Computed values

r2SCAN+U predicts that alpha-NiMoO$_4$ has an electron effective mass m$_n$* (density of states) of 9.3 m₀, an electron effective density of states (Nc) at 300 K of 7.2e+20 cm⁻³, a separation between the lowest conduction band and the next one of the same spin of 0.00 eV, a separation between E$_c$↑ and E$_c$↓ of 0.04 eV, an effective mass of a hole (m*$_h$) of 2.7 m₀ and a hole DOS effective mass of 4.4 m₀.
r2SCAN+U+rVV10 predicts that CsSrTiI$_6$ (P1, No. 1) has an electron effective mass m$_n$* (density of states) of 4.6 m₀, an electron effective density of states (Nc) at 300 K of 2.5e+20 cm⁻³, a separation between the lowest conduction band and the next one of the same spin of 0.06 eV, a separation between E$_c$↑ and E$_c$↓ of 0.70 eV, an effective mass of a hole (m*$_h$) of 4.4 m₀ and a hole DOS effective mass of 3.1 m₀.